Calculated properties

formula	space group	functional	result	measured
TeO2	Pnma	r²SCAN+rVV10 shifted to the HSE06 gap	refractive index n along [100] at λ = 589 nm 2.41; real part of the refractive index for E ∥ b at 589 nm 2.46; real part of the refractive index for E ∥ c at 589 nm 2.06	TeO2 (P41212): refractive index 2.26 (in the basal plane); TeO2 (tetragonal, P41212): refractive index 2.4295 (at 589 nm, along c)
GaPt5Ti6	C2/m	r2SCAN	formation energy per atom -0.91 eV per atom	-
GaHf2Te	Cmcm	r²SCAN+rVV10	calculated band gap with SOC 0.00 eV	-
Al3MnZn2S8	R-3m	r2SCAN	ρ × λ (worst axis) 122 ×10⁻¹⁶ Ω m²; spin polarization of the current 100 %	-
SnPtV6	Pm-3	r2SCAN	real permittivity ε′ at 633 nm -2.5; optical dielectric constant (imaginary part, 633 nm) 33	-
SrIr3Ga4	P4/mmm	r2SCAN	elastic shear modulus 36.6 GPa; Young's modulus (Y) 101 GPa; lateral contraction ratio ν 0.38; volumetric mass density 10.6 g cm⁻³; bulk modulus −V(∂P/∂V) 134 GPa; elastic anisotropy (universal index) 0.43	-
Ca13Y6F43	R3	r2SCAN	volume per atom 12.7 Å^3/atom	-
CsNaV2Br8	R-3	r²SCAN+U+rVV10	conduction-band density-of-states effective mass 10 mₑ; CB effective density of states at 300 K 7.9e+20 per cm³; separation between the lowest conduction band and the next one of the same spin 0.00 eV; E_CBM(opposite spin) − E_CBM 0.91 eV; effective hole mass 9.2 mₑ; density-of-states mass m_d* for holes 9.9 mₑ	-
Cu3La5	P4/mmm	r2SCAN	bare plasma frequency ω_pl 3.32 eV; root-mean-square Fermi velocity 3.54 ×10⁵ m/s; ρ_0λ product 17.0 ×10⁻¹⁶ Ω m²; min. plasma freq. 0.90 eV; largest principal plasma frequency 4.02 eV; figure of merit ρλ along the optimal transport axis 11.6 ×10⁻¹⁶ Ω m²	-
Li4Sc3US8	R-3m	r2SCAN	Sc 3d partial density of states at the Fermi level per eV per Sc atom 0.21; U 6d partial density of states at the Fermi level per eV per U atom 0.15; U 5f partial density of states at the Fermi level per eV per U atom 0.58; S 3p partial density of states at the Fermi level per eV per S atom 0.024	-
InAu7Ba2	P-4m2	r2SCAN	abs(C_Q) for In 132 MHz; highest nuclear quadrupole resonance frequency of indium 22.0 MHz	-
SrPd2In	R-3m	r2SCAN	elastic shear modulus 25.2 GPa; Young's modulus (Y) 65.4 GPa; lateral contraction ratio ν 0.30; volumetric mass density 7.19 g cm⁻³; bulk modulus −V(∂P/∂V) 48.9 GPa; elastic anisotropy (universal index) 1.0	-